Simulation summary

1. Cl out-diffusion at the Si/Ti-terminated Ti5Si3(0001) surface, Cl areal density 2.1 nm⁻², from the energetically preferred site 2.15–4.3 Å below the surface to that in the top 2.15 Å: r2SCAN+rVV10 + harmonic transition-state theory on rescaled rev-vdW-DF2 geometries and vibrations (remark: not checked against measurements; the slab may have a lower magnetic state) log10 of the rate constant in s⁻¹ (200 °C) -24.3, log10 of the rate constant in s⁻¹ (300 °C) -17.8, log10 of the rate constant in s⁻¹ (400 °C) -13.3